Q: What does HSE06 on r2SCAN geometries give for a Zn atom (bonded to 3 O; 3.20 Å from the defect) at interstitial H (charge -1; as H on metal; nearest metals In at 1.8 Å, Zn at 2.0 Å, Zn at 2.5 Å, Ga at 3.2 Å and Zn at 3.2 Å) in amorphous InGaZnO4 cooled from the melt at 270 K/ps (remark: such values missed their lab check; a learned potential made the glass; usually not the lowest form at this charge; includes a lasting rearrangement of the glass)?
A: The quadrupole coupling C_Q of ⁶⁷Zn is 47.5 MHz.